Sn–O bond cleavage in Sn(OH)3-OSn(OH)3 (a cluster model of SnO2) by HF in aqueous solution, 1 further explicit water, 1 mol/L etchant, metal-first pathway (the new group binds the metal first) | ωB97M-V/SMD//B3LYP-D4 (remark: this method missed its lab check; includes the metal's uptake of water; the metal may hold too few waters; forms with a further bridge, which can be much lower, were left out) | E_elec(PC) rel. to isolated reactants: -96.3 kJ mol⁻¹
product complex of the gas-phase protolysis Ni(CH2CHCH2)Cp + CH3CH2OH → Ni(CH2CHCH2)(CH3CH2O) + CpH, total electron spin 0 | ωB97M-V//ωB97X-D3(BJ) (remark: not checked against measurements) | ΔH(298 K) relative to separated reactants: 58.1 kJ mol⁻¹